DFT results

Task: estimate the r2SCAN meta-GGA result for a (112̄0) slab of rhombohedral Be₃AlPSe₃ (R3m).
Answer: surface energy 0.66 J/m²

Task: estimate the r2SCAN meta-GGA result for a (101) slab of tetragonal Ba₄SrSn₅O₁₅ (P4/mmm) (remark: may be polar).
Answer: surface energy 1.44 J/m²

Q: What does r2SCAN meta-GGA give for the (210) surface of GeP (P42/m)?
A: The surface energy is 0.53 J/m².

Task: estimate the r2SCAN meta-GGA result for the (011) surface of MgTiB4 (Pmmm).
Answer: surface energy 2.49 J/m²